DFT results

r2SCAN gives CaP2 (space group Pna21, No. 33) a heat of formation of -0.79 eV atom⁻¹.